compound	case	method	remark	log10 of the rate constant of the reaction from the adsorbed state in s⁻¹ (250 °C)
clean (0001) surface of ruthenium	reaction SiH2(NEt2)2 → SiH(NEt2)2* + H* (SiH2(NEt2)2 = bis(diethylamino)silane) at a full inhibitor layer of butanethiol (bound by BuSH → C4H9S* + ½ H2; 5.7 per nm²), 1.57 nm² cell, gas at 10 Pa	transition-state theory on optB88-vdW//r²SCAN+rVV10	not checked against measurements; a surface atom is drawn up, over an unknown barrier; from a constrained structure, not a true saddle; the inhibitors move aside, over an unknown barrier; with estimated vibrations	-44.1